{"compound": "SrCaSi", "space_group": "P6̄2m", "method": "LAK", "net magnetic moment [μB per atom]": 0.00}
{"compound": "KGaSe2", "space_group": "I-4m2", "method": "r²SCAN+rVV10", "net magnetic moment [μB per atom]": 0.00}
{"compound": "Mn3Ge", "space_group": "Pm-3n", "system": "(111) surface", "method": "r2SCAN", "surface energy [J/m²]": 1.24}
{"compound": "magnesium tin nitride", "space_group": "I4̄2d", "method": "r2SCAN", "density [g/cm³]": 5.09, "cohesive energy [eV/atom]": 4.12}
{"compound": "SrNiC", "space_group": "C2/m", "method": "r2SCAN", "density [g/cm³]": 5.16, "energy above competing phases [meV/atom]": 217, "cohesive energy [eV/atom]": 4.63, "states at Fermi level [per eV per atom]": 0.30}
{"compound": "Co₂CrSi", "space_group": "Fm3̄m", "system": "double counting: fixed, bands: pbesol, kelvin: 600", "method": "PBEsol+DMFT at 600 K with a fixed double counting, paramagnetic", "paramagnet's gap by DMFT [eV]": 0.0, "paramagnet's largest lasting local moment along one axis by DMFT [μB]": 2.70, "largest instantaneous local moment along one axis by DMFT [μB]": 3.12}
{"compound": "CdIn₄I₄Br₂", "space_group": "P4/mnc", "method": "HSEsol", "volume [Å³ per atom]": 33.3}
{"compound": "InTaS4", "space_group": "P21/c", "method": "HSE06+D3", "formation energy [eV per atom]": -0.84}